With rev-vdW-DF2, we obtain for Si-terminated tetragonal MoSi2(112) with one Mo atom 5.0 Å below the surface replaced by Sc a signed vertical distance of Sc above the clean slab's top atoms of -5.00 angstrom, a Sc off-centering distance of 0.05 angstrom, a nearest Sc–Si separation of 2.65 angstrom, a nearest Sc–Mo separation of 3.17 angstrom, a Bader charge of the scandium atom of 1.24 e and a maximal displacement magnitude among host atoms of 0.14 angstrom.
With LAK on r²SCAN geometries, we obtain for an O atom (neighbours Zn at 1.87 Å (which has 4 O), Ga at 1.95 Å (5 O), Zn at 2.07 Å (4 O), In at 2.28 Å (5 O); 2.17 Å from the defect) at an O vacancy (charge +2; the missing O was bonded to 1 In, 1 Ga and 2 Zn; nearest metals Zn at 1.9 Å, Ga at 2.0 Å, In at 2.0 Å, Zn at 2.7 Å and Zn at 3.7 Å) in amorphous mixed oxide of indium, gallium and zinc in the atomic proportions 2:1:1 (remark: such values missed their lab check; a learned potential made the glass; includes a lasting rearrangement of the glass) an electric quadrupole coupling constant C_Q of the O-17 nucleus of -2.35 MHz and an EFG tensor asymmetry of 0.34.
With r²SCAN ΔSCF on r²SCAN+rVV10 geometries, we obtain for a surface Mo atom (bonded to 10 Mo, and to Cl of the adsorbate; level with the adsorbate-free surface's top heavy atom; one of 8 alike) beside the adsorbed product of the step WCl4* → WCl3* + Cl* (earlier: WCl5 dissociates at its bond to Cl) on Mo(110) (clean surface) (coverage 0.89 per nm²) (remark: its lab check passed, but had no case like this; the product may have lower forms) an EB(Mo 3d5/2) (EF = 0, calibrated to one experimental line) of 227.72 eV, a Mo 3d5/2 core-level shift with respect to the substrate line of -0.17 eV, a Mo 3d5/2 core-level shift excluding final-state screening, relative to the same line of the substrate of -0.02 eV and a final-state contribution to the Mo 3d5/2 core-level shift relative to the substrate peak of -0.15 eV.
Calculations on the gas-phase reaction TaBr5 + H2S → TaBr4(SH) + HBr with PBE0-D3(BJ) yield a magnitude of the imaginary frequency at the transition state of 104 cm-1, a S···H separation in the TS structure for the bond undergoing scission of 1.905 angstrom, a Ta···Br separation in the TS structure for the bond undergoing scission of 3.005 angstrom, a TS Br-H bond distance (bond being made) of 1.532 angstrom and a TS Ta-S bond distance (bond being made) of 2.498 angstrom.